Computed values

- BeInAlTeSe3 (P1), under 6 GPa pressure: PBE0 calculated smallest direct gap 3.062 eV
- MgY4Se7 (Cm), ε_[010] = +2%, uniaxial: mBEEF calculated smallest direct gap 1.742 eV
- InGaO3 II, +1.6% biaxial strain parallel to (11-20): DFT (r2SCAN) calculated smallest direct gap 2.255 eV; vs measured: unstrained InGaO3 (β-Ga2O3 type, C2/m): band gap = 3.3 eV (approximate)
- ordered GaSb0.75P0.25 (P-43m), [111] axis strained by -4.5%, remaining dimensions unchanged: HISS (remark: doubtful) calculated smallest direct gap 1.036 eV
- RbHO (Cmc21): DFT (PBEsol) calculated smallest direct gap 3.652 eV
- calcium triphosphide (C2/m): EV93 calculated smallest direct gap 0.924 eV
- GeSe2 (I-42d), -3% biaxial strain in the (110) plane: MN15 calculated smallest direct gap 4.173 eV; vs measured: unstrained GeSe2 (P21/c): band gap = 2.5 eV (crystalline)
- Ba2GeSiN4 (I-4): hybrid DFT (HSE06) calculated smallest direct gap 3.780 eV
- InGa3As2Sb2 (Amm2), at 8 GPa: B3LYP+SOC (remark: doubtful: the k-mesh, or the interpolation on it, may be too coarse) calculated smallest direct gap 0.552 eV
- cubic tricopper nitride, +1.5% biaxial strain parallel to (001): hybrid DFT (HSE06) calculated smallest direct gap 1.742 eV, energy relative to the unstrained cell 4.980 meV/atom, mean in-plane stress, positive in tension 3.695 GPa; vs measured: Cu3N (Pm-3m): smallest direct gap = 2.15 eV (film, deposited in pure N2 at 5.0 Pa, Tauc plot)
- LiVTe2 (P63/mmc), +2% biaxial strain parallel to (0001): hybrid DFT (HSE06) calculated smallest direct gap 0.463 eV, energy relative to the unstrained cell 6.419 meV/atom, mean in-plane stress, positive in tension 2.398 GPa
- K2TlTaSe4 (I-42m), -3.6% (001) biaxial strain, out-of-plane dimension fixed: DFT (PBEsol) calculated smallest direct gap 1.910 eV